At the GGA-PBEsol level, Li3ReO4 in Imm2 (remark: doubtful) shows a harmonic average of the effective mass of holes over crystal directions of 0.757 m_e. According to SG4, chalcopyrite AgGaS2 in #122 ((100) in-plane biaxial strain of -1.6%) has a harmonic average of the effective mass of holes over crystal directions of 0.416 m_e. At the rev-vdW-DF2 level, PNS2Cl6 in Immm shows a harmonic average of the effective mass of holes over crystal directions of 1.240 m_e. At the r²SCAN level, Na2SiS3 in #12 (remark: doubtful) shows a harmonic average of the effective mass of holes over crystal directions of 1.538 m_e. According to SG4, Cd2Be4Se3Te3 in #156 has a harmonic average of the effective mass of holes over crystal directions of 0.334 m_e. According to SCAN, Li2SrGeSe4 in #121 (under 1 GPa) has a harmonic average of the effective mass of holes over crystal directions of 0.625 m_e. According to vdW-DF-C09, AgAlGeS4 in I-4 (+1% uniaxial strain along [001]) has a harmonic average of the effective mass of holes over crystal directions of 1.247 m_e. According to LDA, Pb4Bi4Se5Te5 in #6 has a harmonic average of the effective mass of holes over crystal directions of 0.223 m_e.